Calculated properties

## unpassivated (110) face of rutile-structured SnO2, ordered monolayer of the thiol C12H10S (R-SH → RS* + H*, R = biphenyl-4-yl, H* on a surface anion)
optB88-vdW on rev-vdW-DF2 geometries results
remark: not checked against measurements; sensitive to the slab's thickness; a small difference, which magnifies errors
reaction energy per added molecule (on going from 2.33 to 3.11 per nm², negative if favourable): -1.8 eV
reaction energy per added molecule (on going from 3.11 to 4.66 per nm², negative if favourable): -1.3 eV

## F transfer to the surface (TaF5* → TaF4* + F*) on the Al-terminated Al3Ta(110) slab with a preadsorbed H layer of 17.2 atoms nm⁻², 1.4 nm² cell
rev-vdW-DF2 results
remark: this method missed its lab check on clean surfaces' barriers; the surface itself rearranges; the search may have missed a lower arrangement of the layer; may include a further rebuilding of the surface; any barrier to entering the layer is left out
energy of the transition state relative to the gas-phase reactant: -0.71 eV

## hexagonal La2O3, Sr_La–V_O center, charge -1, on the O site with 6 La at 2.73 Å
r2SCAN meta-GGA results
remark: such values missed their lab check
initial-state O 1s binding-energy shift from the perfect crystal (mean over 2 atoms 2.5 Å from the defect's centre): -0.29 eV
initial-state O 1s binding-energy shift from the perfect crystal (one atom 3.1 Å from the defect's centre): -0.08 eV
initial-state O 1s binding-energy shift from the perfect crystal (mean over 2 atoms 3.2 Å from the defect's centre): -0.18 eV
initial-state O 1s binding-energy shift from the perfect crystal (one atom 3.5 Å from the defect's centre): -0.27 eV
initial-state O 1s binding-energy shift from the perfect crystal (one atom 3.7 Å from the defect's centre): -0.11 eV
initial-state O 1s binding-energy shift from the perfect crystal (one atom 3.8 Å from the defect's centre): -0.27 eV

## the reactant complex of the gas-phase ligand exchange SnCl2 + SiH2I2 → SnClI + SiH2ClI, singlet
PW6B95-D3(BJ)//ωB97X-D3(BJ) results
remark: not checked against measurements
enthalpy at 298 K relative to the separated reactants: -36.2 kJ/mol

## vapor-phase conversion of PtCl2(CO) into PtH(SH)Cl2(CO) via H2S oxidative addition
PW6B95-D3(BJ)//ωB97X-D3(BJ) results
remark: the same calculation in ωB97M-V missed its lab check on activation energies; the saddle lies below the product
activation enthalpy at 298 K (from separated reactants, singlet path): -20.4 kJ/mol

## reaction MoF5(g) + SiH2Cl2(g) → Mo(SiHCl2)F4(g) + HF(g)
transition-state theory with Eckart tunneling on CCSD(T)//ωB97X-D3(BJ) results
remark: not checked against measurements; its basis overbinds saddles with such heavy atoms, so the barrier is probably too low
log10 of the rate constant in cm³ molecule⁻¹ s⁻¹ (100 °C, high-pressure limit): -35.7
log10 of the rate constant in cm³ molecule⁻¹ s⁻¹ (200 °C, high-pressure limit): -31.3
log10 of the rate constant in cm³ molecule⁻¹ s⁻¹ (300 °C, high-pressure limit): -28.4
log10 of the rate constant in cm³ molecule⁻¹ s⁻¹ (400 °C, high-pressure limit): -26.3

## aminated m-HfO2(001) carrying 3.8 μ2-NH2 and 3.8 μ2-OH per nm², band of the Mo-O stretch of O bonded to Mo (one mode per cell) at the reacting site after the step N-H* + MoO2Cl2 → N-MoO2Cl* + HCl, 1.1 nm² cell
DFT (PBEsol) results
remark: not checked against measurements; the product may have lower forms
infrared intensity (per cell, field normal to the surface): 71 km/mol

## C2H6 adsorbed on Al/Cu-terminated η2-CuAl(001) (axes b < c < a)
detailed balance with unit sticking on optB88-vdW//rev-vdW-DF2 results
remark: the same calculation in rev-vdW-DF2 missed its lab check on binding energies
log10 of the desorption rate constant in s⁻¹ (200 °C): 11.2
log10 of the desorption rate constant in s⁻¹ (300 °C): 11.5
log10 of the desorption rate constant in s⁻¹ (400 °C): 11.7